crystal  symmetry  system  functional  remark  result
hexagonal Fe2SbTe  P-6m2  -  r²SCAN  -  net spin moment 0.88 μB/atom
HfSeS  P3m1  3 + 3 superlattice  PBE+D3(BJ)  -  volume per atom 22.9 A^3/atom
alpha-PbCsCl3  -  -  HSE06@PBE  doubtful: the k-mesh, or the interpolation on it, may be too coarse  computed bandgap energy 2.46 eV
SnS2  -  2D form, untwisted bilayer, S over a subsurface S site of the other layer  revPBE+D3  -  electron affinity χ 5.15 eV
monoclinic MoReW6  P2/m  periodic 2/2 multilayer  PW91  -  E_form 0.02 eV atom⁻¹
NaCl-type CsBr  -  -  GGA-PBE  -  ω_max(Γ) of the simulation cell 63.66 cm-1
tetragonal FeCo2CSn  P4/mmm  -  DFT-LDA  -  N(E) within ~0.4 eV of E_F 0.818 states/eV per atom; maximum local spin moment 0.000 μB
Cd2MnNiO4  P3m1  1 + 1 superlattice  DFT-LDA  not the ground state  mass density 6.335 g/cc; mean NN distance 1.980 Å; unit cell dimension a 3.323 Å; cell parameter along the c axis 11.03 Å; average distance between Ni and its 4 nearest neighbours 1.941 Å; average distance between Mn and its 4 nearest neighbours 1.964 Å